With DFT (PBEsol), we obtain for wurtzite AlAs [P63mc] a lattice parameter a of 4.011 Å, a lattice parameter c of 6.591 Å, a ρ_calc of 3.685 g/cm^3, an average nearest-neighbor distance of 2.459 Å and a minimum distance between any two atoms of 2.459 Å. Measurements on AlAs (zincblende, F-43m) find a density of 3.76 g/cm³. With HSE06@PBE, we obtain for a film, in (0001) orientation, of LiNbO₃ (~9 Å thick) an EA of 1.9 eV.